Calculated properties

## Sc₃SnN₂ (P6₃/mmc)
DFT (r2SCAN) results
bulk modulus B0: 138 GPa

## MgPt₇ (Fm3̄m)
the bands' velocities (r2SCAN, with PBEsol's spin-orbit correction) results
plasma energy ħω_p (r2SCAN): 5.68 eV

## Ti₃TaC₄ (Pm3̄m)
DFT (r2SCAN) results
signed spin polarisation of the current (majority +, minority −): 0.00 %
ħω_p (minimum over directions): 5.22 eV
intraband plasma frequency maximised over crystal directions: 5.22 eV
resistivity–mean free path product: 13.1 10⁻¹⁶ Ω m²
ρλ along the best axis: 13.1 10⁻¹⁶ Ω m²
resistivity times electron mean free path along the axis where the product is largest: 13.1 10⁻¹⁶ Ω m²

## Ba3Ta2O8 (R-3m)
r2SCANh results
calculated minimum direct band gap: 6.09 eV
crystal density: 6.61 g/cc
decomposition energy ΔEd (compound minus competing phases): 55 meV per atom